formula  space group  case  functional  remark  result
4H-silicon carbide  P6_3mc  interstitial O next to a substitutional As impurity at the Si site, 4H polytype, charge +1, on the Si site with 4 C at 1.88 to 1.89 Å and the C site with 4 Si at 1.88 to 1.90 Å, atom: As with 4 C at 1.89 to 1.93 Å, part of the defect  PBEsol ΔSCF on r²SCAN geometries  such values missed their lab check  core-level As 3d binding-energy shift (relative to As on Si's site at charge +1) -0.14 eV
cation-terminated In0.5Ga0.5As(001) capped with Al2O3  -  As atom (bonded to 2 Ga at 2.43 to 2.52 Å and 2 In at 2.64 to 2.66 Å; 4.0 Å from the defect's centre; 4.9 Å into the In0.5Ga0.5As from the interface) at an As vacancy (charge +1; 4.8 Å into the In0.5Ga0.5As from the interface) in a stack  r²SCAN ΔSCF on HSE06 geometries  atoms' shifts narrowly missed their lab check; one small model of the interface; the alloy is an ordered stand-in  core-level As 3d binding-energy shift (relative to the mean line inside the In0.5Ga0.5As without the defect) 0.40 eV
diamond cubic silicon  -  substitutional Sb dopant next to a substitutional As dopant, charge 0, atom: As with 3 Si at 2.35 to 2.36 Å, part of the defect  HSE06 ΔSCF on r²SCAN geometries  such values missed their lab check; one k-point can split like atoms by about 0.3 eV  core-level As 3d binding-energy shift (relative to As on Si's site at charge +1) -1.47 eV
CuAu-I ordered GaInAs2  -  substitutional Cu impurity at the Ga site, In and Ga in alternate (001) planes (the real alloy is mostly random), charge -2, atom: As with 1 Cu at 2.39 Å, 1 Ga at 2.44 Å and 2 In at 2.59 Å, 2.4 Å from the defect  r²SCAN ΔSCF  such values missed their lab check; one k-point can split like atoms by about 0.3 eV  core-level As 3d binding-energy shift (relative to the perfect crystal) -0.81 eV; initial-state part of the As 3d shift (relative to the perfect crystal) -0.80 eV; final-state (screening) part of the As 3d shift (relative to the perfect crystal) -0.01 eV
zinc-blende gallium arsenide  F-43m  substitutional Zr impurity at the Ga site, charge +1, atom: As with 3 Ga at 2.48 Å and 1 Zr at 2.60 Å, 2.6 Å from the defect  r²SCAN ΔSCF  such values missed their lab check; one k-point can split like atoms by about 0.3 eV  core-level As 3d binding-energy shift (relative to the perfect crystal) 0.09 eV; initial-state part of the As 3d shift (relative to the perfect crystal) 0.05 eV; final-state (screening) part of the As 3d shift (relative to the perfect crystal) 0.04 eV
diamond-cubic Ge  Fd-3m  As on Ge's site next to C on Ge's site, at the measured lattice, charge -1, atom: As with 3 Ge at 2.46 to 2.47 Å and 1 C at 3.04 Å, part of the defect  HSE06 ΔSCF on r²SCAN geometries  such values missed their lab check; one k-point can split like atoms by about 0.3 eV  core-level As 3d binding-energy shift (relative to As on Ge's site at charge +1) -1.27 eV
Al2O3 on gallium-terminated (001) GaAs  -  As atom (bonded to 4 Ga at 2.45 to 2.46 Å; 7.6 Å into the GaAs from the interface) in a stack  r²SCAN ΔSCF on HSE06 geometries  atoms' shifts narrowly missed their lab check; one small model of the interface  core-level As 3d binding-energy shift (relative to the mean line inside the GaAs) 0.00 eV
zinc-blende aluminum arsenide  -  substitutional O impurity at the As site, charge -1, atom: As with 4 Al at 2.45 to 2.86 Å, 3.4 Å from the defect  r²SCAN ΔSCF  such values missed their lab check  core-level As 3d binding-energy shift (relative to the perfect crystal) -0.61 eV; initial-state part of the As 3d shift (relative to the perfect crystal) -0.51 eV; final-state (screening) part of the As 3d shift (relative to the perfect crystal) -0.10 eV
wurtzite gallium nitride  -  Ga self-interstitial next to a substitutional As impurity at the N site, charge +3, atom: As with 5 Ga at 2.29 to 2.46 Å, part of the defect  HSE06 ΔSCF on r²SCAN geometries  such values missed their lab check  core-level As 3d binding-energy shift (relative to As on Ga's site at charge +2) -3.33 eV
α-quartz silica  -  substitutional Hf impurity at the Si site next to a substitutional As impurity at the Si site, charge +1, atom: As with 4 O at 1.67 to 1.68 Å, part of the defect  HSE06 ΔSCF on r²SCAN geometries  such values missed their lab check  core-level As 3d binding-energy shift (relative to As on Si's site at charge +1) -0.34 eV
c-boron arsenide  -  substitutional C impurity at the As site, charge -1, atom: As with 4 B at 2.06 to 2.14 Å, 3.3 Å from the defect  HSE06 ΔSCF on r²SCAN geometries  such values missed their lab check  core-level As 3d binding-energy shift (relative to the perfect crystal) -0.50 eV
coherent epitaxial film of Al0.25Ga0.75As on the (001) surface of GaAs  -  As atom (bonded to 1 Al at 2.45 Å and 3 Ga at 2.46 Å; 2.1 Å into the Al0.25Ga0.75As from the interface) in a stack  HSE06 ΔSCF  atoms' shifts narrowly missed their lab check; one small model of the interface; the alloy is an ordered stand-in; includes this model's interface dipole  core-level As 3d binding-energy shift (relative to the mean line inside the GaAs) -0.03 eV